Relaxed structures from a DFT study of Li on Ga's site next to N on O's site in Ga2O3 (C2/m); at a 4-fold site of Ga and a 3-fold site of O

They can include metastable forms, forms that only their symmetry keeps from distorting, and reference structures, such as a clean host or a free molecule. Many lattices were held, and may come from another functional. Learned potentials proposed many of the starting structures, and made any amorphous part.

A supercell with the defect (31 Ga, 1 Li, 1 N and 47 O atoms, charge +3), relaxed in r2SCAN:
80
Lattice="-7.5171 -1.5199 5.6388 -6.1283 7.5996 -0.0022 -4.7395 -7.5996 -5.6432" pbc="T T T"
O -8.774 -3.042 -5.357
O -9.151 -0.289 -4.832
Ga -6.943 -6.026 -4.673
Ga -6.866 -3.06 -4.636
O -5.114 -6.068 -4.404
Ga -4.074 -4.677 -4.002
Ga -9.878 -3.086 -3.911
N -9.628 -0.895 -3.871
O -7.411 -4.53 -3.466
O -7.153 -7.639 -3.414
O -7.211 -1.546 -3.445
Li -11.392 0.427 -3.088
O -9.646 -0.302 -2.754
O -9.624 -6.042 -2.262
O -3.568 -1.537 -2.171
O -9.72 2.989 -2.201
O -9.663 -3.051 -2.129
Ga -6.875 -4.606 -1.708
Ga -6.83 1.519 -1.664
Ga -12.925 -3.027 -1.644
Ga -6.801 -1.556 -1.642
Ga -13.104 -0.063 -1.559
Ga -6.839 4.556 -1.619
O -11.903 -1.481 -1.469
O -11.947 1.427 -1.499
O -11.949 -4.555 -1.387
O -5.862 -3.106 -1.355
O -5.838 -0.006 -1.405
O -5.826 3.035 -1.393
Ga -10.102 -7.479 -1.151
Ga -3.963 -3.047 -1.073
Ga -3.951 0.014 -1.079
Ga -10.045 -4.59 -1.013
Ga -10.07 -1.62 -0.917
Ga -10.099 1.689 -0.861
O -14.319 -2.96 -0.363
O -8.186 -1.475 -0.382
O -8.187 1.535 -0.382
O -8.154 -4.612 -0.335
O -14.43 -0.118 -0.309
O -2.073 -0.062 -0.34
O -8.188 4.591 -0.314
O -10.218 0.031 0.221
O -10.225 -6.118 0.333
O -4.078 1.512 0.318
O -10.201 -3.075 0.39
O -4.226 -1.517 0.369
O -10.235 3.11 0.401
Ga -8.308 0.022 1.035
Ga -8.584 6.101 1
Ga -8.347 -3.056 1.094
Ga -14.287 -1.543 1.124
Ga -14.499 1.513 1.09
Ga -8.276 3.103 1.073
O -12.424 -1.541 1.3
O -12.552 1.485 1.28
O -12.515 -4.6 1.367
O -6.478 -3.028 1.433
O -6.426 0.061 1.377
O -6.347 3.163 1.371
Ga -11.503 0.011 1.638
Ga -5.416 1.576 1.612
Ga -11.631 3.039 1.638
Ga -11.527 -3.106 1.705
Ga -5.524 -1.493 1.714
O -8.708 -4.574 2.246
O -8.694 -1.499 2.21
O -14.799 -0.047 2.196
O -8.678 1.564 2.161
O -8.607 4.637 2.21
O -11.038 -0.008 3.399
O -11.067 3.017 3.373
O -11.17 6.089 3.519
Ga -8.225 1.532 3.945
Ga -8.229 -1.528 4.009
O -7.227 0.006 4.221
O -13.375 4.551 4.431
Ga -11.433 1.502 4.541
Ga -11.439 4.469 4.512
O -9.567 1.56 5.226

A supercell with the defect (31 Ga, 1 Li, 1 N and 47 O atoms, charge +3), relaxed in HSE06:
80
Lattice="-7.5171 -1.5199 5.6388 -6.1283 7.5996 -0.0022 -4.7395 -7.5996 -5.6432" pbc="T T T"
O -8.769 -3.042 -5.349
O -9.163 -0.307 -4.826
Ga -6.945 -6.017 -4.675
Ga -6.86 -3.055 -4.636
O -5.126 -6.039 -4.408
Ga -4.076 -4.667 -4.006
Ga -9.863 -3.109 -3.906
N -9.634 -0.908 -3.875
O -7.398 -4.521 -3.462
O -7.127 -7.642 -3.412
O -7.189 -1.536 -3.449
Li -11.391 0.469 -3.095
O -9.673 -0.319 -2.774
O -9.648 -6.043 -2.267
O -3.592 -1.537 -2.171
O -9.745 2.991 -2.201
O -9.686 -3.054 -2.128
Ga -6.87 -4.6 -1.705
Ga -6.826 1.52 -1.667
Ga -12.916 -3.027 -1.644
Ga -6.801 -1.549 -1.644
Ga -13.086 -0.063 -1.56
Ga -6.835 4.554 -1.615
O -11.948 1.433 -1.494
O -11.952 -4.555 -1.381
O -5.869 -3.097 -1.355
O -11.907 -1.486 -1.436
O -5.843 -0.004 -1.395
O -5.831 3.033 -1.388
Ga -10.101 -7.477 -1.161
Ga -3.969 -3.045 -1.075
Ga -3.953 0.017 -1.085
Ga -10.046 -4.593 -1.014
Ga -10.071 -1.627 -0.908
Ga -10.097 1.699 -0.85
O -14.318 -2.959 -0.375
O -8.19 -1.469 -0.393
O -8.187 1.538 -0.394
O -8.157 -4.616 -0.345
O -14.424 -0.12 -0.327
O -2.076 -0.064 -0.349
O -8.19 4.589 -0.322
O -10.215 0.037 0.229
O -10.22 -6.121 0.338
O -4.073 1.511 0.326
O -10.194 -3.073 0.403
O -4.224 -1.518 0.384
O -10.234 3.111 0.409
Ga -8.303 0.024 1.035
Ga -8.591 6.106 1.001
Ga -8.345 -3.057 1.105
Ga -14.272 -1.54 1.117
Ga -14.494 1.515 1.089
Ga -8.262 3.11 1.075
O -12.417 -1.536 1.309
O -12.545 1.489 1.278
O -12.509 -4.591 1.363
O -6.475 -3.03 1.421
O -6.423 0.056 1.374
O -6.332 3.155 1.366
Ga -11.508 0.017 1.636
Ga -5.419 1.566 1.606
Ga -11.634 3.041 1.635
Ga -11.529 -3.101 1.705
Ga -5.534 -1.498 1.711
O -8.686 -4.576 2.249
O -8.669 -1.496 2.213
O -14.772 -0.046 2.19
O -8.65 1.569 2.159
O -8.567 4.644 2.207
O -11.06 -0.003 3.396
O -11.093 3.021 3.371
O -11.194 6.087 3.514
Ga -8.219 1.534 3.947
Ga -8.221 -1.526 4.015
O -7.23 0.009 4.227
O -13.378 4.549 4.421
Ga -11.436 1.504 4.537
Ga -11.441 4.467 4.509
O -9.57 1.566 5.214

A supercell with the defect (31 Ga, 1 Li, 1 N and 47 O atoms, charge +3), relaxed in PBEsol:
80
Lattice="-7.5171 -1.5199 5.6388 -6.1283 7.5996 -0.0022 -4.7395 -7.5996 -5.6432" pbc="T T T"
O -8.772 -3.044 -5.362
O -9.166 -0.292 -4.835
Ga -6.942 -6.022 -4.673
Ga -6.865 -3.057 -4.637
O -5.112 -6.069 -4.413
Ga -4.083 -4.677 -4.001
Ga -9.865 -3.083 -3.905
N -9.61 -0.912 -3.862
O -7.424 -4.525 -3.467
O -7.155 -7.638 -3.413
O -7.223 -1.543 -3.446
Li -11.394 0.426 -3.093
O -9.651 -0.309 -2.746
O -9.614 -6.042 -2.26
O -3.561 -1.538 -2.169
O -9.72 2.987 -2.202
O -9.655 -3.055 -2.122
Ga -6.88 -4.604 -1.71
Ga -6.83 1.519 -1.664
Ga -12.923 -3.025 -1.645
Ga -6.803 -1.556 -1.643
Ga -13.107 -0.062 -1.556
Ga -6.838 4.556 -1.62
O -11.905 -1.48 -1.472
O -11.953 1.43 -1.503
O -11.952 -4.554 -1.386
O -5.868 -3.105 -1.356
O -5.84 -0.007 -1.408
O -5.828 3.034 -1.395
Ga -10.104 -7.477 -1.157
Ga -3.967 -3.048 -1.076
Ga -3.952 0.014 -1.082
Ga -10.047 -4.59 -1.012
Ga -10.072 -1.62 -0.918
Ga -10.104 1.692 -0.857
O -14.318 -2.958 -0.362
O -8.186 -1.472 -0.379
O -8.186 1.537 -0.381
O -8.155 -4.612 -0.331
O -14.432 -0.117 -0.306
O -2.073 -0.061 -0.339
O -8.187 4.589 -0.314
O -10.219 0.033 0.223
O -10.229 -6.119 0.335
O -4.077 1.512 0.316
O -10.202 -3.074 0.392
O -4.228 -1.517 0.368
O -10.237 3.113 0.402
Ga -8.305 0.024 1.038
Ga -8.588 6.101 1.005
Ga -8.347 -3.056 1.098
Ga -14.281 -1.541 1.126
Ga -14.5 1.513 1.096
Ga -8.267 3.105 1.076
O -12.42 -1.54 1.298
O -12.55 1.487 1.278
O -12.515 -4.596 1.371
O -6.478 -3.026 1.435
O -6.421 0.066 1.377
O -6.339 3.167 1.374
Ga -11.505 0.014 1.642
Ga -5.412 1.58 1.614
Ga -11.633 3.04 1.639
Ga -11.527 -3.104 1.709
Ga -5.528 -1.491 1.715
O -8.716 -4.574 2.248
O -8.698 -1.497 2.209
O -14.806 -0.049 2.196
O -8.682 1.566 2.16
O -8.61 4.635 2.21
O -11.031 -0.007 3.399
O -11.062 3.02 3.372
O -11.163 6.091 3.517
Ga -8.225 1.534 3.943
Ga -8.229 -1.529 4.008
O -7.229 0.006 4.217
O -13.378 4.552 4.431
Ga -11.435 1.504 4.538
Ga -11.441 4.471 4.508
O -9.566 1.563 5.224

A supercell with the defect (31 Ga, 1 Li, 1 N and 47 O atoms, charge +3), relaxed in RPBE:
80
Lattice="-7.5171 -1.5199 5.6388 -6.1283 7.5996 -0.0022 -4.7395 -7.5996 -5.6432" pbc="T T T"
O -8.791 -3.035 -5.365
O -9.182 -0.246 -4.843
Ga -6.944 -6.03 -4.657
Ga -6.877 -3.059 -4.625
O -5.107 -6.116 -4.4
Ga -4.087 -4.705 -3.995
Ga -9.902 -3.05 -3.917
N -9.64 -0.86 -3.867
O -7.452 -4.534 -3.462
O -7.214 -7.637 -3.403
O -7.256 -1.55 -3.432
Li -11.426 0.357 -3.083
O -9.63 -0.263 -2.736
O -9.569 -6.046 -2.258
O -3.511 -1.542 -2.178
O -9.668 2.977 -2.211
O -9.614 -3.044 -2.138
Ga -6.885 -4.611 -1.71
Ga -6.832 1.517 -1.655
Ga -12.93 -3.025 -1.643
Ga -6.801 -1.565 -1.635
Ga -6.836 4.558 -1.62
O -11.893 -1.472 -1.543
Ga -13.132 -0.064 -1.547
O -11.953 1.421 -1.513
O -11.944 -4.555 -1.401
O -5.856 -3.115 -1.355
O -5.826 -0.012 -1.433
O -5.816 3.034 -1.411
Ga -10.103 -7.48 -1.15
Ga -3.949 -3.054 -1.086
Ga -3.939 0.007 -1.082
Ga -10.039 -4.587 -1.02
Ga -10.069 -1.613 -0.932
Ga -10.1 1.677 -0.881
O -8.175 -1.477 -0.366
O -8.179 1.53 -0.367
O -8.145 -4.609 -0.317
O -14.313 -2.957 -0.348
O -14.435 -0.117 -0.279
O -2.06 -0.068 -0.322
O -8.171 4.587 -0.299
O -10.228 0.026 0.209
O -10.242 -6.119 0.332
O -4.086 1.512 0.309
O -10.216 -3.076 0.374
O -4.232 -1.521 0.354
O -10.246 3.105 0.387
Ga -8.312 0.019 1.049
Ga -8.585 6.092 1.016
Ga -8.355 -3.056 1.097
Ga -14.515 1.51 1.115
Ga -8.291 3.093 1.085
Ga -14.295 -1.543 1.152
O -12.422 -1.546 1.281
O -12.559 1.477 1.29
O -12.523 -4.613 1.385
O -6.424 0.072 1.386
O -6.359 3.174 1.384
O -6.484 -3.024 1.47
Ga -11.495 0.006 1.648
Ga -5.405 1.591 1.623
Ga -11.63 3.034 1.64
Ga -11.525 -3.117 1.709
Ga -5.514 -1.487 1.717
O -8.746 -1.501 2.215
O -14.859 -0.053 2.216
O -8.736 1.555 2.169
O -8.675 4.622 2.223
O -8.761 -4.571 2.257
O -10.981 -0.014 3.398
O -11.011 3.017 3.365
O -11.114 6.097 3.514
Ga -8.232 1.531 3.943
Ga -8.237 -1.535 4.006
O -7.226 0 4.208
O -13.369 4.554 4.444
Ga -11.424 1.5 4.535
Ga -11.428 4.473 4.495
O -9.557 1.561 5.241
